HSE06 gives a H interstitial defect paired with a H interstitial defect (H_{i}–H_{i}) in ZrSiO4 (I41/amd) (in its lowest form at each charge) (remark: not checked against measurements) a relaxation volume (charge 0) of 3.6 Å³, a slope of the formation energy with tensile biaxial strain in the (001) plane (charge 0) of -109 meV/% and a slope of the formation energy with tensile strain under uniaxial stress along [100] (charge 0) of -52 meV/%.
optB88-vdW//r2SCAN+rVV10 predicts that the reaction [C7H17NO2Si]H* + Ru(EtCp)2 → [C7H17NO2Si]Ru(EtCp)* + EtCpH (Ru(EtCp)2 = bis(ethylcyclopentadienyl)ruthenium) at a full inhibitor layer of (3-aminopropyl)triethoxysilane (bound by APTES + H* → SiC7H18NO2* + C2H6O; 1.4 per nm²) on amorphous SiO2 with 4.1 OH per nm² (1.45 nm² cell) (remark: not checked against measurements; one patch of a glass that a learned potential made; the slab has a lower form) has a reaction energy (from the separated reactants to the adsorbed products) of 0.94 eV.
HSE06 ΔSCF on r2SCAN+rVV10 geometries gives a surface Al atom (bonded to 3 O, and to F of the adsorbate; 0.2 Å above the adsorbate-free surface's top heavy atom) beside intact adsorbed SF6 on clean α-Al2O3(0001) surface (coverage 0.73 per nm²) (remark: its lab check passed, but had no case like this) a core-level Al 2p3/2 binding-energy shift (relative to the substrate's own line) of 0.44 eV.
r2SCAN+rVV10 gives a top La atom (originally bonded to 9 F) carrying 2 CO on LaF3 surface with (0001) orientation (1.33 nm² cell) (remark: a state may be metastable) a Bader charge of the La atom of 2.34 e, a total Bader charge of the ligands of -0.06 e, an outward displacement of the La atom of 0.31 Å, a length of the La atom's shortest bond to the surface of 2.36 Å and a number of the La atom's remaining bonds to the surface of 7.
r2SCAN with semicore states predicts that an O atom (bonded to 1 In, 1 Ga and 1 Zn at 1.90 to 2.07 Å) in amorphous In-Ga-Zn oxide (In:Ga:Zn = 2:1:1) (defect-free, quenched sample 4) (remark: such values missed their lab check; a learned potential made the glass) has a quadrupole coupling C_Q of ¹⁷O of 5.97 MHz.
rev-vdW-DF2//r2SCAN+rVV10 predicts that the reaction O-H* + Hf(MeCp)2Me2 → O-Hf(MeCp)2Me* + CH4 (Hf(MeCp)2Me2 = dimethylbis(methylcyclopentadienyl)hafnium) at a full inhibitor layer of (dimethylamino)trimethylsilane (bound by SiMe3(NMe2) + H* → SiC3H9* + C2H7N; 2.5 per nm²), less one molecule per cell, on non-crystalline HfO2 with 6.7 surface OH groups per square nanometer (1.19 nm² cell) (remark: not checked against measurements; one patch of a glass that a learned potential made; other bonds change too) has a reaction energy (from the separated reactants to the adsorbed products) of -2.19 eV and a reaction energy (from the separated reactants to the separated products) of -2.04 eV.
ωB97M(2)//PBE0-D3(BJ) gives the gas-phase reaction Mo(PF3)4 → Mo(PF3)3 + PF3 (remark: this method missed its lab check) a bond dissociation enthalpy at 298 K of 147.5 kJ/mol.
r2SCAN gives a H interstitial defect paired with substitutional Ta on the Hf site (H_{i}–Ta_{Hf}) in ordered Hf0.5Zr0.5O2 (Pc) (polar orthorhombic phase, Hf and Zr in alternate (001) planes, charge 0, C1 symmetry, local vibrational mode: the 3rd highest of 3) a harmonic wavenumber of 1195 cm-1 and a harmonic wavenumber (D in place of the defect's H) of 879 cm-1.
r2SCAN+rVV10 predicts that atomic hydrogen on clean a-InGaZnO4 (coverage 0.86 per nm²) (remark: a self-trapped state could be lower; the gap nearly closes, so it's sensitive to the cell and method; one small patch, and a learned potential made the glass) has a nonlocal dispersion term of the adsorption energy of -0.08 eV, a zero-point energy change on adsorption of 0.32 eV and a highest harmonic wavenumber of the adsorbate of 3323 cm-1.
CCSD(T)//ωB97X-D3(BJ) gives the gas-phase dissociative electron attachment e⁻ + GeH(vinyl) → Ge(vinyl) + H⁻ (remark: not checked against measurements) a thermochemical threshold energy at 0 K of 2.24 eV.
r2SCAN+rVV10 gives a single Nb adatom on free-standing monolayer h-BN with a six-atom ring vacancy (where it lands, in a periodic sheet of 66 atoms) a highest filled level relative to the vacuum (on the atom's side) of -4.89 eV and a lowest empty level relative to the vacuum (on the atom's side) of -3.51 eV.
r2SCAN predicts that nitrogen substituting for oxygen in amorphous indium gallium zinc oxide (In:Ga:Zn = 3:1:1) (at an O site originally bonded to Zn at 1.92 Å, In at 2.06 Å, In at 2.08 Å, Fermi level at the conduction band minimum, against ½N2 and ½O2) (remark: a learned potential made the glass; not checked against measurements, and a related check on crystals missed; one site in one model) has a formation energy (charge +1) of 5.20 eV and a formation energy (charge -1) of 4.11 eV.